First-principles data

With harmonic transition-state theory on RPBE//rev-vdW-DF2, we obtain for the reaction Al(N(CH3)2)3* → Al(N(CH3)2)2* + N(CH3)2* on Al/Sc-terminated Al3Sc(111) precovered with 2.0 (MeCp) per nm² (2.03 nm² cell) (remark: the surface itself rearranges; may be too fast, as any rise to the separated fragments isn't counted) a log₁₀ of the reaction probability per gas-surface collision at 300 °C, without blocking by the layer of -19.8.

With PBE0-D3(BJ)/SMD//B3LYP-D4, we obtain for the aqueous cleavage of the Si-Si bond of SiH(SiH3)2-SiH3 (a cluster model of silicon) by OH⁻ (3 further explicit waters, etchant at 1 mol/L, associative path) (remark: this method missed its lab check; the change with temperature is unreliable) a per-bond log10 TST rate (rate in s⁻¹) for 1 M etchant at T = 80 °C of 2.4.

Calculations on N migration by the interstitial mechanism in rutile SnO2 in P42/mnm (path: the lowest for long-range travel along one line, charge +1) with hybrid DFT (HSE06) (remark: a change of spin could lower the barrier; not checked against measurements) yield a migration energy of 1.69 eV.

Calculations on interstitial Si in cubic La2O3 in Ia-3 with DD-RSH-CAM (remark: this charge state isn't settled) yield a nearest-neighbour distance dNN of Si (neighbour: O), charge +4 of 1.62 Å, a nearest-neighbour distance dNN of Si (neighbour: O), charge +3 of 1.61 Å, a nearest-neighbour distance dNN of Si (neighbour: O), charge +2 of 1.67 Å and a nearest-neighbour distance dNN of Si (neighbour: O), charge 0 of 1.72 Å.

With RPBE on r2SCAN geometries, we obtain for substitutional zirconium on an nickel site in a-Ni60Nb40 (sample mean, one value per site) (remark: not checked against measurements; a learned potential made the glass; only 2 sites gave a value) an energy of substitution with Zr and Ni chemical potentials taken from the bulk elements of 0.99 eV.

With PBEsol on HSE06 geometries, we obtain for interstitial H (charge -1; 0.1 Å into the Si0.75Ge0.25 from the interface; nearest its centre are H at 0.0 Å, Si at 1.5 Å and O at 2.3 Å) in a stack of SiO2/Si0.75Ge0.25(110) stack with the Si0.75Ge0.25 coherently strained to silicon (remark: atoms' shifts narrowly missed their lab check; one small model of the interface) a defect-induced initial-state Si 2p core-level shift for one atom 3.2 Å from the defect center of -0.40 eV, a defect-induced initial-state O 1s core-level shift for one atom 3.2 Å from the defect center of -0.25 eV, a defect-induced initial-state O 1s core-level shift for one atom 3.3 Å from the defect center of -0.23 eV, a defect-induced initial-state Si 2p binding-energy shift for one atom 3.4 Å from the defect center (lower-valued of 2 site types at that distance) of -0.62 eV, a defect-induced Si 2p XPS binding energy shift in the initial-state approximation for the one atom of the higher-valued of 2 types located 3.4 Å from the center of the defect of -0.21 eV and a defect-induced initial-state O 1s core-level shift for one atom 3.6 Å from the defect center of -0.33 eV.

With ωB97M-V//r2SCAN+rVV10, we obtain for the reaction Cu* + Cl* + CNCH3(g) → Cu vacancy + CuCl(CNCH3)(g) at a top Cu atom (originally bonded to 3 Cl) on CuCl(110) (1.60 nm² cell) (remark: not checked against measurements; the whole slab distorted, so it may not be the real surface) a ΔE_rxn per atom removed (overall reaction) of 0.62 eV.

Calculations on a free-standing (100) nanofilm (thickness 0.98 nm) of Nb3Al in Pm-3n, No. 223 (7 atomic layers thick, with two Al/Nb-terminated surfaces) with PBEsol on rescaled r2SCAN geometries (remark: this method missed its lab check on elements' work functions) yield a work function Φ of 4.33 eV.

With HISS, we obtain for lithium interstitial close to the amorphous SiO2/amorphous InGaZnO4 interface (0.7 Å into the amorphous SiO2 from interface 2, bonded to 3 O at charge +1, Fermi level at the VBM of amorphous InGaZnO4, against bcc Li) (remark: one site in one model; a hybrid's energy for a metal is a doubtful reference; not checked against measurements) a formation energy of the defect with charge q = +1 of -5.56 eV.

With r2SCAN+rVV10, we obtain for an isolated Bi adatom on Ag(100) an energy change when the adatom swaps with a surface atom of 0.442 eV.

Calculations on perovskite SrZrO3 with 1 Zn for Sr in 8 formula units (stress-free, space group Pm, pseudocubic axes a ≤ b ≤ c) with r2SCAN+rVV10 (remark: not checked against measurements; the cell is polar, so this may be a frozen ferroelectric's response; includes local shifts around the defects) yield an ionic contribution to the polarization based on formal charges of 14.5 μC cm⁻².

With transition-state theory with Eckart tunneling on PBE0-D3(BJ)//ωB97X-D3(BJ), we obtain for the gas-phase protolysis MnCp2 + CH3OH → Mn(CH3O)Cp + CpH (remark: the same calculation in ωB97M-V missed its lab check on rates; a ground state's spin is unsure) a log₁₀ of the second-order rate constant (cm³ molecule⁻¹ s⁻¹) in the infinite-pressure limit at 100 °C of -16.8, a log₁₀ of the second-order rate constant (cm³ molecule⁻¹ s⁻¹) in the infinite-pressure limit at 200 °C of -16.1, a log₁₀ of the second-order rate constant (cm³ molecule⁻¹ s⁻¹) in the infinite-pressure limit at 300 °C of -15.7 and a log₁₀ of the second-order rate constant (cm³ molecule⁻¹ s⁻¹) in the infinite-pressure limit at 400 °C of -15.3.

Calculations on the Sr_Zn defect in ZnO (direction-averaged, at a neutral defect density of 1e20 cm^-3) with r2SCAN + T-matrix and Boltzmann transport (remark: this method missed its lab check) yield a lattice thermal conductivity κL at 300 K in the mass-only approximation for defect scattering of 46.3 W/m·K and a LTC at 300 K with the defect modelled solely by changes in interatomic force constants of 31.2 W/m·K.

Calculations on an isolated Ti adatom on W(211) with transition-state theory on r2SCAN+rVV10 with PBEsol's prefactor (remark: this method missed its lab check on barriers; the program warned about an electronic state; the slab's magnetism may be an artefact) yield a surface-diffusion hop rate per path, second-lowest-barrier direction, 25 °C of 2.5e-26 s⁻¹, a surface-diffusion hop rate per path, second-lowest-barrier direction, 100 °C of 1.3e-18 s⁻¹, a surface-diffusion hop rate per path, second-lowest-barrier direction, 250 °C of 8.6e-10 s⁻¹ and a surface-diffusion hop rate per path, second-lowest-barrier direction, 400 °C of 6.6e-05 s⁻¹.

With DFT (r2SCAN), we obtain for the C_O–Sc_Hf complex in HfZrO4 in Pc, No. 7 (polar orthorhombic phase, Hf and Zr in alternate (001) planes, charge -1, on the O site with 2 Hf at 2.04 to 2.13 Å and 1 Zr at 2.17 Å, atom: O with 1 C at 1.53 Å, 1 Sc at 2.07 Å, 1 Zr at 2.11 Å and 1 Hf at 2.77 Å, 1.5 Å from the defect) a ground-state q_Bader(O) of -1.20 e and a Bader charge difference Δq of O (defective minus pristine crystal) of 0.12 e.

With RPBE on rescaled r2SCAN geometries, we obtain for I trapped at a vacancy of Rh in RhSi in Pnma (I next to 5 Rh and 5 Si, one Si atom moved from its own site to a site of Rh) (remark: not checked against measurements; the lowest interstitial has a host atom off its site, which may take a high barrier to reach; the small cell strains the interstitial, raising its energy) a binding energy Eb between the vacancy and the I interstitial (zero-point vibrations omitted, positive if binding is favourable) of 2.66 eV and an Eb(I–vacancy) for interstitial I (positive = bound, incl. r²SCAN ZPE) of 2.66 eV.